{"compound": "SnHg3STe3", "space_group": "Pmm2", "method": "DFT (r2SCAN)", "remark": "without LO-TO splitting", "highest zone-center phonon [cm⁻¹]": 262}